First-principles data

Si, (Zn_Si + Sn_Si) complex, charge state 0 / DFT (r2SCAN) (remark: such values missed their lab check; one k-point can split like atoms by about 0.3 eV; the frozen core may make Si's shifts 10 to 20% too large) / Si 2p binding energy shift relative to defect-free bulk in the initial-state approximation (single atom 4.7 Å from the defect centre): -0.08 eV / initial-state chemical shift of the Si 2p binding energy with respect to the defect-free host, averaged over 2 atoms located 5.0 Å from the center of the defect: 0.18 eV / Si 2p binding energy shift relative to defect-free bulk in the initial-state approximation (single atom 5.1 Å from the defect centre): 0.12 eV
4H-CSi (space group P6_3mc), (N_i + As_Si) complex, 4H structure, charge state 0, at the silicon site coordinated by 4 carbon atoms at 1.89 to 1.90 Å / DFT (r2SCAN) (remark: such values missed their lab check) / Si 2p binding energy shift relative to defect-free bulk in the initial-state approximation (single atom 2.8 Å from the defect centre): -0.09 eV / C 1s binding energy shift relative to defect-free bulk in the initial-state approximation (single atom 2.8 Å from the defect centre): 0.62 eV / C 1s binding energy shift relative to defect-free bulk in the initial-state approximation (single atom 3.0 Å from the defect centre): -0.45 eV / C 1s binding energy shift relative to defect-free bulk in the initial-state approximation (single atom 3.1 Å from the defect centre): -0.68 eV / C 1s binding energy shift relative to defect-free bulk in the initial-state approximation (single atom 3.2 Å from the defect centre): 0.14 eV / C 1s binding energy shift relative to defect-free bulk in the initial-state approximation (single atom 3.4 Å from the defect centre): -0.36 eV